Within transition-state theory on RPBE with r²SCAN+rVV10's prefactor, Pt adatom at a close-packed Cu(100) step (remark: the same calculation in r2SCAN+rVV10 missed its lab check on barriers) is found to have a terrace diffusion hop rate per path at 25 °C of 0.00094 s⁻¹, a terrace diffusion hop rate per path at 100 °C of 1.2 s⁻¹, a terrace diffusion hop rate per path at 250 °C of 4100 s⁻¹ and a terrace diffusion hop rate per path at 400 °C of 370000 s⁻¹.
an isolated Rh adatom at an Ni-alloyed A-type step edge on Rh(111) (Ni in alternate edge sites) was studied in transition-state theory on r²SCAN+rVV10 with PBEsol's prefactor (remark: this method missed its lab check on barriers; the slab's magnetism may be an artefact; the added element's arrangement is assumed; only a scale, as the barrier is under 3 kT), where its terrace diffusion hop rate per path at 400 °C equals 1.5e+11 s⁻¹.